Simulation summary

MACE-MPA-0 (machine-learned potential) run on Hf4Si2AsS in #187 (remark: without LO-TO splitting) finished: highest zone-center phonon frequency = 366 cm⁻¹
vdW-DF-C09 run on MoAu7 in #187 (remark: doubtful: it includes the strain energy of another functional's geometry) finished: formation energy = 0.2 eV per atom
LAK run on FeAlSn in I4mm, +2.25% biaxial strain in the (001) plane, other dimensions held (remark: doubtful) finished: mean in-plane stress, positive in tension = -0.282 GPa
PET-MAD-S 1.6 (machine-learned potential) run on Ta2Ga3 in #2 finished: formation energy = -0.2 eV per atom
MACE-MPA-0+D3(BJ) (machine-learned potential) run on SrRuTeO6 in #149 finished: shear modulus (Hill average) = 38.57 GPa, Young's modulus (Hill average) = 100.8 GPa, elastic constant C11 = 180.9 GPa, elastic constant C12 = 92.98 GPa, elastic constant C13 = 50.05 GPa, elastic constant C33 = 95.77 GPa
GGA-PBEsol run on TaGe2 in #62, uniaxial strain ∥ [100]: +1.5%, transverse dimensions constant finished: density of states within about 0.4 eV of the Fermi level = 0.469 states/eV per atom, energy relative to the unstrained cell = 2.967 meV/atom, uniaxial stress, positive in tension = 3.924 GPa
HSE run on TaZnPd6 in #187 finished: density of states within about 0.2 eV of the Fermi level = 0.230 states/eV per atom
SG4 run on Ba2AlGeP in P21/m (remark: without LO-TO splitting) finished: highest zone-center phonon frequency = 451 cm⁻¹